{"formula": "near-interface N dangling bond back-bonded to three Ga atoms in SiO2/GaN(1-100)", "case": "0.8 Å into the GaN from interface 1, total charge 0, reaction: N• + H2 → N-H + H", "xc": "HSE06", "remark": "one path at one site in one model; the products have a lower arrangement; not checked against measurements", "energy of the final state relative to the neutral dangling bond alone and H2 in the gas [eV]": -0.21}
{"formula": "Si dangling bond with two C back-bonds and one N back-bond near the nitridated SiO2/4H-SiC(11-20) interface", "case": "0.6 Å into the 4H-SiC from interface 2, total charge 0, reaction: Si• + H2 → Si-H + H", "xc": "r²SCAN", "remark": "one path at one site in one model; the end was held apart, and is no minimum; the same calculation in HSE06 missed its lab check", "energy of the final state relative to the neutral dangling bond alone and H2 in the gas [eV]": 0.85}